DFT results

amorphous MoO3 with 4.1 OH per nm² (a model of molybdenum's native oxide), carrying the product of O-H* + Ru(C6H6)(chd) → O-Ru(C6H6)(chd·H)*, reaction Ru(C6H6)(chd·H)* + H2 → Ru(chd·H)(H2)* + C6H6, 1.46 nm² cell
functional: HSE06-D3(BJ)//r2SCAN+rVV10
remark: not checked against measurements; one patch of a glass that a learned potential made; the precursor's own reaction is doubtful
reaction energy (from the separated reactants to the separated products): 1.30 eV